compound	method	calculated band gap [eV]	experimental value
tetragonal barium titanate	PBE	1.81	band gap 3.25 eV